DFT results

Task: estimate the r²SCAN on r²SCAN+rVV10 geometries result for a free-standing Hf0.5Zr0.5O2 slab (parent phase: polar orthorhombic Pca21, orientation: (111), cation layers: 5) (polar axis: c, ordering: alternate Hf and Zr planes, adsorbates: none) (remark: not checked against measurements).
Answer: E_rel of the parent crystal (reference: bulk monoclinic P21/c) 54.6 meV per cation and ΔE_vac (P+ surface minus P− surface) -1.91 eV

Task: estimate the r²SCAN on r²SCAN+rVV10 geometries result for a T-phase (P42/nmc) HfO2 (101) film with 5 layers of metal ions and vacuum on both sides (indexed with a = 3.6 Å, b = 3.6 Å, c = 5.2 Å, 1 × (3 O → 2 N) per face per 45 Å² cell) (remark: not checked against measurements).
Answer: E_rel of the parent crystal (reference: bulk monoclinic P21/c) 147.5 meV per cation

Task: estimate the HSE06 on r²SCAN+rVV10 geometries result for a T-phase (P42/nmc) ZrO2 (100) film with 3 layers of metal ions and vacuum on both sides (indexed with a = 3.6 Å, b = 3.6 Å, c = 5.2 Å, no adsorbates) (remark: not checked against measurements).
Answer: E_rel of the parent crystal (reference: bulk monoclinic P21/c) 95.3 meV per cation